First-principles data

Nb2Se on Si(111)
functional: r2SCAN with HSE06 band edges
remark: this method failed its lab check
n-type SBH: 0.39 eV
p-type SBH: 0.73 eV

Ti3Ge(110) on top of Si2N2O(110)
functional: r2SCAN+rVV10 with HSE06 band edges
remark: this method failed a lab check: a barrier's change between two metals on one substrate
n-type SBH: 3.22 eV
p-type SBH: 3.43 eV

TiAlN2(001) [rock salt (100)] on a SrTiN2(001) substrate
functional: r2SCAN+rVV10
remark: this method failed a lab check: work of separation
ideal work of separation: 0.95 J m-2

Si0.375Ge0.625–Si heterointerface, strained to Si0.75Ge0.25 (001)
functional: HSE06 with spin–orbit coupling
electron barrier from Si0.375Ge0.625 into Si: -0.384 eV
hole barrier from Si0.375Ge0.625 into Si: 0.531 eV
calculated E_g(Si0.375Ge0.625): 0.814 eV
calculated E_g(Si): 0.961 eV

crystalline Os on amorphous Al2O3 with 7 O/nm² between them
functional: r2SCAN
remark: a learned potential made the glass
separated-electrode WF: 6.091 eV
unrelaxed W_sep: 1.141 J m-2

YMg(100) on top of LiNbO2(0001)
functional: r2SCAN+rVV10 with HSE06 band edges
remark: this method failed a lab check: a barrier's change between two metals on one substrate
n-type SBH: 0.75 eV
p-type SBH: 1.61 eV

Si0.6Hf0.4O2/Ge
functional: r2SCAN
remark: a learned potential made the glass; this method failed its lab check
gate dielectric density: 4.301 g/cm^3
electronic dielectric constant of the gate insulator: 2.578

CdCl2(0001) on a rhombohedral GeTe(11-20) substrate
functional: r2SCAN+rVV10
ideal work of separation: 0.20 J m-2
minimum interfacial distance: 3.55 Å
interfacial dipole: -0.08 eV

β-In0.25Ga1.75O3/β-Ga2O3 on β-In0.25Ga1.75O3(010)
functional: a dielectric-dependent hybrid with spin–orbit coupling
remark: this method failed a lab check: barrier for holes
hole barrier from β-In0.25Ga1.75O3 into β-Ga2O3: -0.071 eV

Cu(111) deposited on tetragonal zirconia-type ZrO2(101)
functional: r2SCAN+rVV10 with HSE06 band edges
n-type SBH: 1.75 eV
observed: Cu on ZrO2: Schottky barrier for electrons = 3.25 eV (ALD film on (100) Si, internal photoemission)

amorphous Ba0.9Hf0.1O1.1 on Ge
functional: r2SCAN with hybrid band edges
remark: a learned potential made the glass; this method failed its lab check
electron tunneling barrier: 1.924 eV
hole tunneling barrier: 1.56 eV

CaSi on SiGe(001)
functional: r2SCAN
specific interfacial energy: 0.46 J m-2

ZnGeN2(010) on an Y3TaO7(010) substrate
functional: r2SCAN+rVV10
ideal work of separation: 1.42 J m-2
minimum interfacial distance: 1.77 Å
interfacial dipole: 0.50 eV

SiO2 on a Si(001) substrate, rough model
functional: r2SCAN+rVV10
remark: an idealized interface; not checked against measurements
inverse interfacial capacitance density in the optical limit: 9.8 m²/F
clamped-ion equivalent oxide thickness change ΔEOT: 3.4 Å

rhombohedral Ga2O3(10-11)/KLaTe2(10-14) heterointerface
functional: r2SCAN+rVV10 with HSE06 band edges
hole barrier from Ga2O3 into KLaTe2: -3.08 eV
electron barrier from KLaTe2 into Ga2O3: -0.41 eV

CaO2(001)/ZrSe2(0001) heterointerface
functional: r2SCAN+rVV10 with HSE06 band edges
hole barrier from CaO2 into ZrSe2: -0.55 eV
electron barrier from ZrSe2 into CaO2: 3.71 eV